pseudomorphic Ir/Ag(100) by RPBE (remark: the same calculation in r2SCAN+rVV10 missed its lab check on wetting) → per-atom energy of deposited monolayer 1 relative to the unstrained bulk metal (negative if the film wets the substrate) 2.08 eV, incremental formation energy per atom of layer 2 vs. unstrained bulk metal -0.31 eV, incremental formation energy per atom of layer 3 vs. unstrained bulk metal 0.34 eV, areal energy cost of depositing the first monolayer from the bulk metal (negative if favorable) 3.76 J m-2, cohesive energy per atom of the first monolayer on the substrate, including film–substrate bonding, vs. free atoms (positive = bound) 4.45 eV, ΔE_bury per atom (first ML beneath one substrate layer) -0.72 eV
zinc-blende Si0.5Ge0.5, palladium replacing silicon, ordered alloy, total magnetic moment 1 μB for q = -1 and 0 μB for q = -2 by DD-r2SCAN (remark: the spin is unsure) → (−/2−) charge transition level above the VBM 1.05 eV, (−/2−) charge transition level below the CBM 0.05 eV
the reaction CFC(O)CCO* → CFCO* + CCO* on Cu(111) by harmonic transition-state theory on rev-vdW-DF2 (remark: this method missed its lab check on barriers) → base-10 logarithm of the forward reaction rate constant in s⁻¹ at 200 °C 7.2, base-10 logarithm of the forward reaction rate constant in s⁻¹ at 300 °C 8.3, base-10 logarithm of the forward reaction rate constant in s⁻¹ at 400 °C 9.0, log10 of the reverse rate constant in s⁻¹ at 300 °C, per site at unit coverages 8.4
solid C8H18Br4Si2 (SMILES CC(C)(C)[Si](Br)(Br)[Si](Br)(Br)C(C)(C)C), molecular crystal, space group P-1, 1 formula unit per primitive cell by rev-vdW-DF2 (remark: this method missed its lab check on differences between like compounds; probably too high, as the crystal has no thermal expansion or disorder; a very soft mode may overstate the entropy and pressure) → solid-to-vapor entropy change at 1 bar and 298 K 209 J/(mol K)
4H-silicon carbide, defect pair of fluorine replacing carbon and a silicon vacancy defect, h site of Si, k site of C, net magnetization 2 μB in the +1 charge state and 1 μB in the 0 charge state, 0 charge state in a metastable structure by HISS (remark: such barriers missed their lab check, and real ones can be far lower) → Marcus-theory energy barrier to electron capture, initial charge +1 0.81 eV, classical h⁺ capture barrier (CCD curve crossing, q_initial = 0) 2.25 eV, Marcus barrier for hole capture in charge state 0 1.56 eV
gas-phase dissociation Zn(nBu) → Zn + nBu by ωB97M-V//ωB97X-D3(BJ) (remark: not checked against measurements) → bond cleavage energy at 0 K 0.44 eV
rock salt ZnO with uncompensated vacancies on 4.17% of the O sites, variable-cell relaxation to zero stress, Zn48O46 supercell by r²SCAN (remark: the same calculation in r2SCAN+rVV10 missed its lab check) → energy above the wurtzite phase 231.2 meV per formula unit
Si–O bond scission in aqueous Si(OSiH3)F2-OSiH3, a molecular model of SiO2, by H2O with the aid of HF, 3 added explicit waters, c(etchant) = 1 mol/L, along the associative path by ωB97M-V/SMD//B3LYP-D4 (remark: this method missed its lab check) → activation free energy at 25 °C (largest rise from the reactants or any earlier minimum) 58.4 kJ/mol, decadic logarithm of the Eyring–Polanyi rate per bond in s⁻¹ at 25 °C with etchant at 1 mol dm⁻³ 2.6, log10 of the bimolecular Eyring rate constant per bond (L mol⁻¹ s⁻¹, 25 °C, dilute limit) 2.6
gaseous MeCp, name: methylcyclopentadienyl radical by ωB97M-V without VV10//ωB97X-D3(BJ) → magnitude of the dipole moment 0.70 D
nickel monoaluminide (Pm-3m, No. 221), under [111] uniaxial compressive stress by r²SCAN → transverse strain ε⊥ orthogonal to [1-10] and the load under an applied compressive strain of 0.8% 0.2 %, transverse strain ε⊥ orthogonal to [1-10] and the load under an applied compressive strain of 2% 0.4 %, transverse strain ε⊥ orthogonal to [1-10] and the load under an applied compressive strain of 4% 0.8 %, transverse strain ε⊥ orthogonal to [1-10] and the load under an applied compressive strain of 6% 1.2 %, transverse strain ε⊥ orthogonal to [1-10] and the load under an applied compressive strain of 8% 1.6 %, transverse strain ε⊥ orthogonal to [1-10] and the load under an applied compressive strain of 10% 2.0 %
rhodium aluminide (Pm-3m, No. 221), randomly located hydrogen interstitial defects (H_i), c = 11.8/100 per lattice site by GGA-PBEsol → smallest nearest-neighbour separation between hydrogen atoms 1.77 angstrom, d_min(H–Al) 1.87 angstrom, d_min(H–Rh) 1.64 angstrom, smallest nearest-neighbour separation between aluminum atoms 2.81 angstrom, d_min(Al–Rh) 2.44 angstrom, smallest nearest-neighbour separation between rhodium atoms 2.78 angstrom
gas-phase reaction AlH2(acac) → AlH(CH3C(O)CHC(CH2)O) + H2, acac: acetylacetonate by RPBE//PBE0-D3(BJ) (remark: the same calculation in ωB97M-V missed its lab check) → ΔrH(298 K) 105.7 kJ/mol
bare (001)-oriented monoclinic HfO2 surface, ordered monolayer of the phosphonic acid C10H6F17O3P (R-PO(OH)2 → RPO3H* + H*, R = 1H,1H,2H,2H-perfluorodecyl, H* on a surface anion) by r2SCAN+rVV10 on rev-vdW-DF2 geometries (remark: not checked against measurements; a small difference, which magnifies errors; at one density or more, protons moved, so the layer isn't quite the equation's product; at one density or more, includes a rearrangement of the surface; at one density or more, the reference surface relaxed to a lower form) → differential reaction energy per molecule from 1.90 to 2.53 molecules/nm² (negative = favorable) -4.3 eV
polar dissociation of an isolated Bi(NH2)2 molecule to Bi(NH2)⁺ and NH2⁻ by electron impact by B2GP-PLYP-D3(BJ)//ωB97X-D3(BJ) (remark: not checked against measurements) → 0 K thermochemical threshold energy 8.57 eV
the reaction RuCl4* + H* → RuCl3* + HCl* on Ru(0001) by harmonic transition-state theory on rev-vdW-DF2 (remark: this method missed its lab check on barriers; probably too high; only an estimate, as no saddle converged) → log10 of the forward rate constant in s⁻¹ at 200 °C, per site at unit coverages -4.9, log10 of the forward rate constant in s⁻¹ at 300 °C, per site at unit coverages -1.1, log10 of the forward rate constant in s⁻¹ at 400 °C, per site at unit coverages 1.5
the reaction Ir(acac)3* → Ir(CH3C(O)CC(CH3)O)(acac)2* + H* on Ir(111) precovered with 3.7 NH per nm², 1.61 nm² cell, acac: acetylacetonate by optB88-vdW//rev-vdW-DF2 (remark: the same calculation in rev-vdW-DF2 missed its lab check on clean surfaces' barriers; the layer rearranges into a higher form than its reference, and a lower one may exist; the search may have missed a lower arrangement of the layer; any barrier to entering the layer is left out) → saddle-point energy with respect to the gaseous reactant -0.55 eV